crystal	symmetry	case	method	remark	cell volume per atom [Å^3/atom]
NaLaTa2O6	Fm-3m	-	SCAN	-	12.7
Nb₅CN₄	R3̄m	at 3 GPa	PBEsol	-	10.5
GdNbS₄	C2/c	-	SevenNet-l3i5 (machine-learned potential)	-	22.4
ZrHf2GeO8	Cm	-	PBEsol	-	13.1
C₁₈H₁₂Br₄	P1̄	-	HSE06+D3(BJ)	doubtful: the cell isn't fully relaxed	12.7
CaAg₂AlSe₄	I222	-	PBEsol	-	23.0
MgHfNi₄	F4̄3m	-	PBEsol	-	12.8
CrRhPtPd	P4mm	-1.5% biaxial strain in the (100) plane	PBEsol	-	13.4